Calculated properties

When SnOS (P213) is calculated with GGA-PBEsol, the formation energy is -0.89 eV per atom. When a neutral vacant Cl site in tetragonal ReNCl4 (I4) (24-atom cell, from the pure elements) is calculated with SevenNet-0 (machine-learned potential) (remark: doubtful: it includes the strain energy of another functional's geometry), the formation energy is 0.52 eV. When a neutral H interstitial defect in trigonal YScInN3 (P3m1) (24-atom cell, from the pure elements) is calculated with LDA (remark: doubtful: it includes the strain energy of another functional's geometry), the formation energy is 0.66 eV. When a neutral Ca self-interstitial in hexagonal KCaCO3F (P-6m2) (28-atom cell, from the pure elements) is calculated with vdW-DF-cx, the formation energy is 0.83 eV. When KCl (Fm-3m) is measured, the surface energy is 0.11 J/m² (298 K). We ran GGA-PBE on the (110) facet of CsCl-type KCl (10.9 Å film) and found that its surface energy is 0.18 J/m². When a neutral Si-on-Ge antisite in GeSi7 (R3) (32-atom cell, Si-rich) is calculated with MS2 (remark: doubtful: it includes the strain energy of another functional's geometry), the formation energy is 1.39 eV. When C incorporated on the N sublattice in orthorhombic GaAlNAs (Pmm2) (1 in 8) is calculated with AM05 (remark: doubtful: the average over energy may be far from the value at the Fermi level itself, and can even change the other way), the density of states within about 0.4 eV of the Fermi level is 0.181 states/eV per atom. When orthorhombic WTe2 (Pmn2_1) is calculated with GGA-PBE, the density of states within about 0.4 eV of the Fermi level is 0.284 states/eV per atom. When a nanosheet of monoclinic HfZrTiSe6 (Cm) (2 layers) is calculated with LDA, the work function is 5.60 eV. When a nanosheet of WNbTe4 is calculated with r²SCAN, the work function is 5.08 eV. We ran HSE on the (001) facet of monoclinic OsSbS (P2_1/c) (5.8 Å film) and found that its work function is 4.87 eV. We ran rev-vdW-DF2 on a sheet of Sn2SSe (Amm2) (4 layers) and found that its mean distance to the nearest neighbour is 2.664 Å, its height between the outermost atoms is 20.31 Å and its mean spacing of the layers is 5.822 Å. We ran GGA-PBEsol on a neutral vacant Zn site (site 1 of 2) in rhombohedral ordered Mg0.5Zn0.5Te (R3m) (32-atom cell, from the pure elements) and found that its formation energy is 2.58 eV. When the (001) facet of gray tin (Sn) (9.8 Å film, hydrogen-capped) is calculated with GGA-PBEsol, the electron affinity is 4.18 eV. In the lab, bulk Ta2O5 (phase not stated) shows a band gap of 4.1 eV (approximate value). When the (010) surface of Ta2O5 (Cmmm) (13.0 Å film) is calculated with GGA-PBE, the computed band gap is 0.99 eV. We ran GGA-PBEsol on a neutral vacant Al site in rhombohedral CoAl (R-3m) (32-atom cell) and found that its density of states within about 0.4 eV of the Fermi level is 0.928 states/eV per atom, its spin polarisation near the Fermi level is -26.51 % and its largest spin moment on one atom is 0.808 μB.